Computed values

When Fr3RuH7 (Fmm2) is calculated with DFT-r2SCAN, the volume is 18.9 Å3/atom. We ran DFT-r2SCAN on YSc3Au2 (Pmc21) and found that its principal EFG component Vzz at the Y site is -2.09 ×10²¹ V/m² and its Y quadrupolar asymmetry parameter ηQ is 0.67.